First-principles data

At the r2SCAN+rVV10 level, antipolar orthorhombic (Pbca) HfO2 with Ti on 6.25% of the cation sites (clamped to the polar phase's (111) plane at -1% biaxial strain, in its own lowest orientation, one quasi-random Hf30Ti2O64 cell) shows an effective coordination number of Ti of 6.5, a mean bond length of Ti of 2.038 Å, an effective coordination number of Hf of 6.9, a mean bond length of Hf of 2.126 Å, an effective coordination number of O of 3.4 and a mean bond length of O of 2.117 Å. According to r2SCAN+rVV10, Ti-doped monoclinic Hf$_{0.5}$Zr$_{0.5}$O$_2$ (P21/c) with 9.38% of cation sites substituted (stress-free, one quasi-random Zr15Hf14Ti3O64 cell) has an effective coordination number of Ti of 5.7, a mean bond length of Ti of 2.007 Å, an effective coordination number of Hf of 6.8, a mean bond length of Hf of 2.126 Å, an effective coordination number of Zr of 6.7 and a mean bond length of Zr of 2.135 Å. At the r2SCAN+rVV10 level, rutile TiO2 with 2 Al for Ti and 1 O vacancy in 8 formula units (lowest arrangement found, (101) film clamped to the lattice of SnO2, space group P1) (remark: not checked against measurements) shows an effective coordination number of Ti of 4.9, a largest displacement of Ti from its ideal site of 0.49 Å and a largest displacement of O from its ideal site of 0.29 Å. According to r2SCAN+rVV10, the layered Ruddlesden-Popper perovskite Sr$_3$Ti$_2$O$_7$ (stress-free, space group I4/mmm) (remark: not checked against measurements) has an effective coordination number of Ti of 6, a largest displacement of Ti from its ideal site of 0.04 Å and a largest displacement of O from its ideal site of 0.05 Å. At the r2SCAN+rVV10 level, perovskite SrTiO3 ((111) film at -1% biaxial strain, space group C2/c) (remark: not checked against measurements; its symmetry isn't settled) shows an effective coordination number of Ti of 6, a largest displacement of Ti from its ideal site of 0.00 Å and a largest displacement of O from its ideal site of 0.15 Å. According to r2SCAN+rVV10, Hf$_{0.5}$Zr$_{0.5}$O$_2$ (Pca2₁) doped with Ti at 6.25% of the cation sublattice (clamped to the polar phase's (111) plane at 0% biaxial strain, in its own lowest orientation, one quasi-random Hf15Zr15Ti2O64 cell) has an effective coordination number of Ti of 5.9, a mean bond length of Ti of 2.015 Å, an effective coordination number of Hf of 6.8, a mean bond length of Hf of 2.130 Å, an effective coordination number of Zr of 6.7 and a mean bond length of Zr of 2.142 Å. At the r2SCAN+rVV10 level, oxygen-deficient Al-doped rutile TiO$_2$ (2 Ti-site Al and 1 O vacancy in 16 f.u.) (lowest arrangement found, (101) film strained 50% of the way to the lattice of MoO2, space group P1) (remark: not checked against measurements; the rutile cell can't hold a distortion that may lower it; for one orientation of the dopants) shows an effective coordination number of Ti of 5.4, a largest displacement of Ti from its ideal site of 0.40 Å and a largest displacement of O from its ideal site of 0.16 Å. According to r2SCAN+rVV10, polar orthorhombic Hf$_{0.5}$Zr$_{0.5}$O$_2$ whose cation sites are 12.5% Gd and 6.25% Ti, with 3.12% of the O sites vacant to compensate (stress-free, one quasi-random Hf13Zr13Gd4Ti2O62 cell) (remark: the polar phase is strongly distorted) has an effective coordination number of Ti of 5.4, a mean bond length of Ti of 1.957 Å, an effective coordination number of O of 3.3 and a mean bond length of O of 2.132 Å.